First-principles data

Lu8Te (P-62m), r²SCAN geometry
functional: r²SCAN + Boltzmann transport with a constant mean free path
remark: not checked against measurements
orbital magnetoresistance with the field perpendicular to the current (three-axis average, field × mean free path = 100 T nm): 1.9 %
orbital magnetoresistance with the field perpendicular to the current (three-axis average, field × mean free path = 1000 T nm): 58 %
ordinary (orbital) longitudinal magnetoresistance averaged over three axes at a field–mean-free-path product of 100 T nm: 0.78 %
ordinary (orbital) longitudinal magnetoresistance averaged over three axes at a field–mean-free-path product of 1000 T nm: 20 %

Ba3Hg10In (Immm), relaxed using the r2SCAN functional, a the shortest axis and c the longest
functional: r²SCAN + SOC + Boltzmann transport with a constant mean free path
remark: not checked against measurements
orbital magnetoresistance with the field perpendicular to the current (three-axis average, field × mean free path = 100 T nm): 4.9 %
orbital magnetoresistance with the field perpendicular to the current (three-axis average, field × mean free path = 1000 T nm): 120 %
ordinary (orbital) longitudinal magnetoresistance averaged over three axes at a field–mean-free-path product of 100 T nm: 2.3 %
ordinary (orbital) longitudinal magnetoresistance averaged over three axes at a field–mean-free-path product of 1000 T nm: 34 %

Be3Nb (R-3m), r²SCAN geometry
functional: PBEsol + Boltzmann transport with a constant mean free path
remark: not checked against measurements
orbital magnetoresistance with the field perpendicular to the current (three-axis average, field × mean free path = 100 T nm): 1.9 %
orbital magnetoresistance with the field perpendicular to the current (three-axis average, field × mean free path = 1000 T nm): 60 %
ordinary (orbital) longitudinal magnetoresistance averaged over three axes at a field–mean-free-path product of 100 T nm: 1.1 %
ordinary (orbital) longitudinal magnetoresistance averaged over three axes at a field–mean-free-path product of 1000 T nm: 27 %

Bi8INi8S (P4), r²SCAN geometry
functional: r²SCAN + Boltzmann transport with a constant mean free path
remark: not checked against measurements
orbital magnetoresistance with the field perpendicular to the current (three-axis average, field × mean free path = 100 T nm): 2.4 %
orbital magnetoresistance with the field perpendicular to the current (three-axis average, field × mean free path = 1000 T nm): 70 %
ordinary (orbital) longitudinal magnetoresistance averaged over three axes at a field–mean-free-path product of 100 T nm: 0.98 %
ordinary (orbital) longitudinal magnetoresistance averaged over three axes at a field–mean-free-path product of 1000 T nm: 18 %

Pd2Zn (Pnma), r²SCAN geometry, b < a < c setting
functional: HSE06 + Boltzmann transport with a constant mean free path
remark: not checked against measurements
orbital magnetoresistance with the field perpendicular to the current (three-axis average, field × mean free path = 100 T nm): 2.8 %
orbital magnetoresistance with the field perpendicular to the current (three-axis average, field × mean free path = 1000 T nm): 51 %
ordinary (orbital) longitudinal magnetoresistance averaged over three axes at a field–mean-free-path product of 100 T nm: 0.83 %
ordinary (orbital) longitudinal magnetoresistance averaged over three axes at a field–mean-free-path product of 1000 T nm: 13 %

Ge4La3Li4 (Immm), relaxed using the r2SCAN functional, a the shortest axis and c the longest
functional: HSE06 + Boltzmann transport with a constant mean free path
remark: not checked against measurements
orbital magnetoresistance with the field perpendicular to the current (three-axis average, field × mean free path = 100 T nm): 2.9 %
orbital magnetoresistance with the field perpendicular to the current (three-axis average, field × mean free path = 1000 T nm): 58 %
ordinary (orbital) longitudinal magnetoresistance averaged over three axes at a field–mean-free-path product of 100 T nm: 1.1 %
ordinary (orbital) longitudinal magnetoresistance averaged over three axes at a field–mean-free-path product of 1000 T nm: 17 %

fcc H2Nb, r²SCAN geometry
functional: HSE06 + Boltzmann transport with a constant mean free path
remark: not checked against measurements
orbital magnetoresistance with the field perpendicular to the current (three-axis average, field × mean free path = 100 T nm): 0.46 %
orbital magnetoresistance with the field perpendicular to the current (three-axis average, field × mean free path = 1000 T nm): 14 %
ordinary (orbital) longitudinal magnetoresistance averaged over three axes at a field–mean-free-path product of 100 T nm: 0.11 %
ordinary (orbital) longitudinal magnetoresistance averaged over three axes at a field–mean-free-path product of 1000 T nm: 3.5 %

BaPtSi3 (I4mm), r²SCAN geometry
functional: r²SCAN + SOC + Boltzmann transport with a constant mean free path
remark: not checked against measurements
orbital magnetoresistance with the field perpendicular to the current (three-axis average, field × mean free path = 100 T nm): 1.3 %
orbital magnetoresistance with the field perpendicular to the current (three-axis average, field × mean free path = 1000 T nm): 35 %
ordinary (orbital) longitudinal magnetoresistance averaged over three axes at a field–mean-free-path product of 100 T nm: 0.63 %
ordinary (orbital) longitudinal magnetoresistance averaged over three axes at a field–mean-free-path product of 1000 T nm: 14 %

BaSe3Ta (P63/mmc), r²SCAN geometry
functional: r²SCAN + SOC + Boltzmann transport with a constant mean free path
remark: not checked against measurements; without dispersion, so weakly bound layers or chains may lie too far apart
orbital magnetoresistance with the field perpendicular to the current (three-axis average, field × mean free path = 100 T nm): 1.4 %
orbital magnetoresistance with the field perpendicular to the current (three-axis average, field × mean free path = 1000 T nm): 36 %
ordinary (orbital) longitudinal magnetoresistance averaged over three axes at a field–mean-free-path product of 100 T nm: 0.17 %
ordinary (orbital) longitudinal magnetoresistance averaged over three axes at a field–mean-free-path product of 1000 T nm: 4.4 %

Ca5Si3 (I4/mcm), r2SCAN structure
functional: LAK + Boltzmann transport with a constant mean free path
remark: not checked against measurements; the structure isn't fully relaxed; its Fermi surface is small, so slight doping could change this greatly
orbital magnetoresistance with the field perpendicular to the current (three-axis average, field × mean free path = 100 T nm): 2.7 %
orbital magnetoresistance with the field perpendicular to the current (three-axis average, field × mean free path = 1000 T nm): 120 %
ordinary (orbital) longitudinal magnetoresistance averaged over three axes at a field–mean-free-path product of 100 T nm: 0.51 %
ordinary (orbital) longitudinal magnetoresistance averaged over three axes at a field–mean-free-path product of 1000 T nm: 6.3 %

shandite Ni3Pb2S2, r²SCAN geometry
functional: r²SCAN + Boltzmann transport with a constant mean free path
remark: not checked against measurements
orbital magnetoresistance with the field perpendicular to the current (three-axis average, field × mean free path = 100 T nm): 3.1 %
orbital magnetoresistance with the field perpendicular to the current (three-axis average, field × mean free path = 1000 T nm): 100 %
ordinary (orbital) longitudinal magnetoresistance averaged over three axes at a field–mean-free-path product of 100 T nm: 1.3 %
ordinary (orbital) longitudinal magnetoresistance averaged over three axes at a field–mean-free-path product of 1000 T nm: 22 %

La2CCl (R-3m), r2SCAN structure
functional: LAK + Boltzmann transport with a constant mean free path
remark: not checked against measurements
orbital magnetoresistance with the field perpendicular to the current (three-axis average, field × mean free path = 100 T nm): 0.30 %
orbital magnetoresistance with the field perpendicular to the current (three-axis average, field × mean free path = 1000 T nm): 17 %
ordinary (orbital) longitudinal magnetoresistance averaged over three axes at a field–mean-free-path product of 100 T nm: 0.12 %
ordinary (orbital) longitudinal magnetoresistance averaged over three axes at a field–mean-free-path product of 1000 T nm: 5.8 %

AuBe5 (F-43m), r2SCAN structure
functional: PBEsol + Boltzmann transport with a constant mean free path
remark: not checked against measurements
orbital magnetoresistance with the field perpendicular to the current (three-axis average, field × mean free path = 100 T nm): 0.29 %
orbital magnetoresistance with the field perpendicular to the current (three-axis average, field × mean free path = 1000 T nm): 17 %
ordinary (orbital) longitudinal magnetoresistance averaged over three axes at a field–mean-free-path product of 100 T nm: 0.27 %
ordinary (orbital) longitudinal magnetoresistance averaged over three axes at a field–mean-free-path product of 1000 T nm: 9.3 %

BaPtSb (P-6m2), r²SCAN geometry
functional: PBEsol + Boltzmann transport with a constant mean free path
remark: not checked against measurements; without dispersion, so weakly bound layers or chains may lie too far apart
orbital magnetoresistance with the field perpendicular to the current (three-axis average, field × mean free path = 100 T nm): 0.17 %
orbital magnetoresistance with the field perpendicular to the current (three-axis average, field × mean free path = 1000 T nm): 9.2 %
ordinary (orbital) longitudinal magnetoresistance averaged over three axes at a field–mean-free-path product of 100 T nm: 0.068 %
ordinary (orbital) longitudinal magnetoresistance averaged over three axes at a field–mean-free-path product of 1000 T nm: 2.2 %

AuInSr (Pnma), r²SCAN geometry, b < a < c setting
functional: LAK + Boltzmann transport with a constant mean free path
remark: not checked against measurements
orbital magnetoresistance with the field perpendicular to the current (three-axis average, field × mean free path = 100 T nm): 2.5 %
orbital magnetoresistance with the field perpendicular to the current (three-axis average, field × mean free path = 1000 T nm): 63 %
ordinary (orbital) longitudinal magnetoresistance averaged over three axes at a field–mean-free-path product of 100 T nm: 1.0 %
ordinary (orbital) longitudinal magnetoresistance averaged over three axes at a field–mean-free-path product of 1000 T nm: 20 %

HgNa (Cmcm), r2SCAN cell and atomic positions, with b > a > c
functional: r²SCAN + SOC + Boltzmann transport with a constant mean free path
remark: not checked against measurements
orbital magnetoresistance with the field perpendicular to the current (three-axis average, field × mean free path = 100 T nm): 2.6 %
orbital magnetoresistance with the field perpendicular to the current (three-axis average, field × mean free path = 1000 T nm): 65 %
ordinary (orbital) longitudinal magnetoresistance averaged over three axes at a field–mean-free-path product of 100 T nm: 1.1 %
ordinary (orbital) longitudinal magnetoresistance averaged over three axes at a field–mean-free-path product of 1000 T nm: 19 %

CInTi2 MAX phase, r²SCAN geometry
functional: r²SCAN + SOC + Boltzmann transport with a constant mean free path
remark: not checked against measurements
orbital magnetoresistance with the field perpendicular to the current (three-axis average, field × mean free path = 100 T nm): 1.6 %
orbital magnetoresistance with the field perpendicular to the current (three-axis average, field × mean free path = 1000 T nm): 54 %
ordinary (orbital) longitudinal magnetoresistance averaged over three axes at a field–mean-free-path product of 100 T nm: 0.10 %
ordinary (orbital) longitudinal magnetoresistance averaged over three axes at a field–mean-free-path product of 1000 T nm: 1.9 %

AlAu2Hf3 (Fd-3m), r²SCAN geometry
functional: HSE06 + Boltzmann transport with a constant mean free path
remark: not checked against measurements
orbital magnetoresistance with the field perpendicular to the current (three-axis average, field × mean free path = 100 T nm): 6.6 %
orbital magnetoresistance with the field perpendicular to the current (three-axis average, field × mean free path = 1000 T nm): 150 %
ordinary (orbital) longitudinal magnetoresistance averaged over three axes at a field–mean-free-path product of 100 T nm: 2.8 %
ordinary (orbital) longitudinal magnetoresistance averaged over three axes at a field–mean-free-path product of 1000 T nm: 25 %

La3Ni4Si4 (Immm), relaxed using the r2SCAN functional, a the shortest axis and c the longest
functional: LAK + Boltzmann transport with a constant mean free path
remark: not checked against measurements
orbital magnetoresistance with the field perpendicular to the current (three-axis average, field × mean free path = 100 T nm): 2.8 %
orbital magnetoresistance with the field perpendicular to the current (three-axis average, field × mean free path = 1000 T nm): 65 %
ordinary (orbital) longitudinal magnetoresistance averaged over three axes at a field–mean-free-path product of 100 T nm: 0.94 %
ordinary (orbital) longitudinal magnetoresistance averaged over three axes at a field–mean-free-path product of 1000 T nm: 15 %

MgCu2-type BaPt2, r²SCAN geometry
functional: r²SCAN + Boltzmann transport with a constant mean free path
remark: not checked against measurements
orbital magnetoresistance with the field perpendicular to the current (three-axis average, field × mean free path = 100 T nm): 1.5 %
orbital magnetoresistance with the field perpendicular to the current (three-axis average, field × mean free path = 1000 T nm): 80 %
ordinary (orbital) longitudinal magnetoresistance averaged over three axes at a field–mean-free-path product of 100 T nm: 0.59 %
ordinary (orbital) longitudinal magnetoresistance averaged over three axes at a field–mean-free-path product of 1000 T nm: 20 %

CaCu2Sn2 (C2/m), r2SCAN-relaxed structure, b < c < a
functional: r²SCAN + Boltzmann transport with a constant mean free path
remark: not checked against measurements
orbital magnetoresistance with the field perpendicular to the current (three-axis average, field × mean free path = 100 T nm): 1.2 %
orbital magnetoresistance with the field perpendicular to the current (three-axis average, field × mean free path = 1000 T nm): 34 %
ordinary (orbital) longitudinal magnetoresistance averaged over three axes at a field–mean-free-path product of 100 T nm: 0.46 %
ordinary (orbital) longitudinal magnetoresistance averaged over three axes at a field–mean-free-path product of 1000 T nm: 14 %

Mo2N (I41/amd), r²SCAN geometry
functional: r²SCAN + SOC + Boltzmann transport with a constant mean free path
remark: not checked against measurements; the lattice has imaginary phonons at 295 K in one or more functionals
orbital magnetoresistance with the field perpendicular to the current (three-axis average, field × mean free path = 100 T nm): 1.5 %
orbital magnetoresistance with the field perpendicular to the current (three-axis average, field × mean free path = 1000 T nm): 45 %
ordinary (orbital) longitudinal magnetoresistance averaged over three axes at a field–mean-free-path product of 100 T nm: 0.69 %
ordinary (orbital) longitudinal magnetoresistance averaged over three axes at a field–mean-free-path product of 1000 T nm: 20 %

HfP2 (Pnma), r²SCAN geometry, b < a < c setting
functional: r²SCAN + SOC + Boltzmann transport with a constant mean free path
remark: not checked against measurements
orbital magnetoresistance with the field perpendicular to the current (three-axis average, field × mean free path = 100 T nm): 2.9 %
orbital magnetoresistance with the field perpendicular to the current (three-axis average, field × mean free path = 1000 T nm): 95 %
ordinary (orbital) longitudinal magnetoresistance averaged over three axes at a field–mean-free-path product of 100 T nm: 1.2 %
ordinary (orbital) longitudinal magnetoresistance averaged over three axes at a field–mean-free-path product of 1000 T nm: 23 %

bcc Mg, r²SCAN geometry
functional: HSE06 + Boltzmann transport with a constant mean free path
remark: not checked against measurements; the lattice has imaginary phonons at 295 K in one or more functionals
orbital magnetoresistance with the field perpendicular to the current (three-axis average, field × mean free path = 100 T nm): 1.2 %
orbital magnetoresistance with the field perpendicular to the current (three-axis average, field × mean free path = 1000 T nm): 36 %
ordinary (orbital) longitudinal magnetoresistance averaged over three axes at a field–mean-free-path product of 100 T nm: 0.82 %
ordinary (orbital) longitudinal magnetoresistance averaged over three axes at a field–mean-free-path product of 1000 T nm: 23 %

In3Mg (Pm-3m), r²SCAN geometry
functional: r²SCAN + SOC + Boltzmann transport with a constant mean free path
remark: not checked against measurements
orbital magnetoresistance with the field perpendicular to the current (three-axis average, field × mean free path = 100 T nm): 1.5 %
orbital magnetoresistance with the field perpendicular to the current (three-axis average, field × mean free path = 1000 T nm): 41 %
ordinary (orbital) longitudinal magnetoresistance averaged over three axes at a field–mean-free-path product of 100 T nm: 0.68 %
ordinary (orbital) longitudinal magnetoresistance averaged over three axes at a field–mean-free-path product of 1000 T nm: 13 %

In9Pt13 (C2/m), r2SCAN-relaxed structure, b < c < a
functional: r²SCAN + SOC + Boltzmann transport with a constant mean free path
remark: not checked against measurements
orbital magnetoresistance with the field perpendicular to the current (three-axis average, field × mean free path = 100 T nm): 2.9 %
orbital magnetoresistance with the field perpendicular to the current (three-axis average, field × mean free path = 1000 T nm): 73 %
ordinary (orbital) longitudinal magnetoresistance averaged over three axes at a field–mean-free-path product of 100 T nm: 1.5 %
ordinary (orbital) longitudinal magnetoresistance averaged over three axes at a field–mean-free-path product of 1000 T nm: 24 %

HgIn (R-3m), r²SCAN geometry
functional: HSE06 + Boltzmann transport with a constant mean free path
remark: not checked against measurements
orbital magnetoresistance with the field perpendicular to the current (three-axis average, field × mean free path = 100 T nm): 1.1 %
orbital magnetoresistance with the field perpendicular to the current (three-axis average, field × mean free path = 1000 T nm): 28 %
ordinary (orbital) longitudinal magnetoresistance averaged over three axes at a field–mean-free-path product of 100 T nm: 0.68 %
ordinary (orbital) longitudinal magnetoresistance averaged over three axes at a field–mean-free-path product of 1000 T nm: 21 %

InPd2Y2 (P4/mbm), r²SCAN geometry
functional: r²SCAN + Boltzmann transport with a constant mean free path
remark: not checked against measurements
orbital magnetoresistance with the field perpendicular to the current (three-axis average, field × mean free path = 100 T nm): 3.7 %
orbital magnetoresistance with the field perpendicular to the current (three-axis average, field × mean free path = 1000 T nm): 79 %
ordinary (orbital) longitudinal magnetoresistance averaged over three axes at a field–mean-free-path product of 100 T nm: 0.95 %
ordinary (orbital) longitudinal magnetoresistance averaged over three axes at a field–mean-free-path product of 1000 T nm: 12 %

HPd (Fm-3m), r²SCAN geometry
functional: LAK + Boltzmann transport with a constant mean free path
remark: not checked against measurements; the lattice has imaginary phonons at 295 K in one or more functionals
orbital magnetoresistance with the field perpendicular to the current (three-axis average, field × mean free path = 100 T nm): 0.033 %
orbital magnetoresistance with the field perpendicular to the current (three-axis average, field × mean free path = 1000 T nm): 2.7 %
ordinary (orbital) longitudinal magnetoresistance averaged over three axes at a field–mean-free-path product of 100 T nm: 0.089 %
ordinary (orbital) longitudinal magnetoresistance averaged over three axes at a field–mean-free-path product of 1000 T nm: 7.9 %

Ge5Ti6 (Ibam), r2SCAN cell and atomic positions, with b > a > c
functional: PBEsol + Boltzmann transport with a constant mean free path
remark: not checked against measurements
orbital magnetoresistance with the field perpendicular to the current (three-axis average, field × mean free path = 100 T nm): 4.8 %
orbital magnetoresistance with the field perpendicular to the current (three-axis average, field × mean free path = 1000 T nm): 97 %
ordinary (orbital) longitudinal magnetoresistance averaged over three axes at a field–mean-free-path product of 100 T nm: 2.2 %
ordinary (orbital) longitudinal magnetoresistance averaged over three axes at a field–mean-free-path product of 1000 T nm: 32 %

S7Y5 (C2/m), r2SCAN-relaxed structure, b < c < a
functional: LAK + Boltzmann transport with a constant mean free path
remark: not checked against measurements
orbital magnetoresistance with the field perpendicular to the current (three-axis average, field × mean free path = 100 T nm): 0.84 %
orbital magnetoresistance with the field perpendicular to the current (three-axis average, field × mean free path = 1000 T nm): 45 %
ordinary (orbital) longitudinal magnetoresistance averaged over three axes at a field–mean-free-path product of 100 T nm: 0.18 %
ordinary (orbital) longitudinal magnetoresistance averaged over three axes at a field–mean-free-path product of 1000 T nm: 7.5 %

RhSnZr (P-62m), r²SCAN geometry
functional: HSE06 + Boltzmann transport with a constant mean free path
remark: not checked against measurements
orbital magnetoresistance with the field perpendicular to the current (three-axis average, field × mean free path = 100 T nm): 0.63 %
orbital magnetoresistance with the field perpendicular to the current (three-axis average, field × mean free path = 1000 T nm): 27 %
ordinary (orbital) longitudinal magnetoresistance averaged over three axes at a field–mean-free-path product of 100 T nm: 0.33 %
ordinary (orbital) longitudinal magnetoresistance averaged over three axes at a field–mean-free-path product of 1000 T nm: 9.5 %